{"compound": "zirconium nitride bromide (ZrNBr)", "space_group": "Pmmn, #59", "method": "rev-vdW-DF2", "formation energy per atom [eV per atom]": -1.73}
{"compound": "CdI", "space_group": "C2/m, #12", "method": "r2SCAN+D4", "formation energy per atom [eV per atom]": -0.43}
{"compound": "CsBa2Br3Cl2", "space_group": "P2_1/c, #14", "method": "r2SCAN+rVV10", "formation energy per atom [eV per atom]": -2.60}
{"compound": "AlB", "space_group": "R-3m, #166", "method": "r2SCAN meta-GGA", "formation energy per atom [eV per atom]": -0.01}
{"compound": "LaPt2B", "space_group": "P6_222, #180", "method": "r2SCAN meta-GGA", "formation energy per atom [eV per atom]": -1.01}
{"compound": "AuInCl6", "space_group": "C2", "method": "r2SCAN+rVV10", "formation energy per atom [eV per atom]": -0.92}
{"compound": "Na2SnTeO6", "space_group": "R3, #146", "method": "r2SCAN+rVV10", "formation energy per atom [eV per atom]": -1.74}
{"compound": "CaLa2TiO6", "space_group": "P2_1/c, #14", "method": "r2SCAN meta-GGA", "formation energy per atom [eV per atom]": -3.58}
{"compound": "Mg4Rh2Pt", "space_group": "I4/mmm, #139", "method": "r2SCAN meta-GGA", "formation energy per atom [eV per atom]": -0.59}
{"compound": "TmScPt", "space_group": "I4/mmm, #139", "method": "r2SCAN meta-GGA", "formation energy per atom [eV per atom]": -0.99}
{"compound": "KTl3O2F4", "space_group": "P2_1/m, #11", "method": "DFT (PBE)", "formation energy per atom [eV per atom]": -1.58}
{"compound": "rubidium orthosilicate (Rb4SiO4)", "space_group": "P4_2/nmc, #137", "method": "r2SCAN meta-GGA", "formation energy per atom [eV per atom]": -2.12}
{"compound": "Li5O2F", "space_group": "Imm2", "method": "r2SCAN meta-GGA", "formation energy per atom [eV per atom]": -2.22}
{"compound": "HgTh2N2", "space_group": "I4/mmm, #139", "method": "r2SCAN meta-GGA", "formation energy per atom [eV per atom]": -1.51}
{"compound": "TiSiAs", "space_group": "P4/nmm, #129", "method": "r2SCAN meta-GGA", "formation energy per atom [eV per atom]": -0.66}
{"compound": "Ag3Te2S", "space_group": "Cmcm, #63", "method": "r2SCAN+rVV10", "formation energy per atom [eV per atom]": -0.02}
{"compound": "BaEuO2", "space_group": "P4/nmm, #129", "method": "r2SCAN meta-GGA", "formation energy per atom [eV per atom]": -2.85}
{"compound": "Cs2Cd2O3", "space_group": "C2/m", "method": "r2SCAN+rVV10", "formation energy per atom [eV per atom]": -1.30}
{"compound": "rock-salt RbH", "space_group": "Fm-3m", "method": "r2SCAN meta-GGA", "formation energy per atom [eV per atom]": -0.26, "experiment": "formation enthalpy = -12 kcal/mol (rock-salt, 298 K)"}
{"compound": "Ta7Mo2In", "space_group": "P4/nmm", "method": "r2SCAN+rVV10", "formation energy per atom [eV per atom]": -0.04}
{"compound": "sodium ferrate(V) (Na3FeO4)", "space_group": "I-42m, #121", "method": "r2SCAN+U", "formation energy per atom [eV per atom]": -1.45}
{"compound": "YTaC2", "space_group": "Fd-3m, #227", "method": "r2SCAN meta-GGA", "formation energy per atom [eV per atom]": -0.62}
{"compound": "silver sulfide bromide (Ag3SBr)", "space_group": "R32, #155", "method": "r2SCAN meta-GGA", "formation energy per atom [eV per atom]": -0.24}
{"compound": "IrPtSn2", "space_group": "P-3m1, #164", "method": "DFT (PBE)", "formation energy per atom [eV per atom]": -0.40}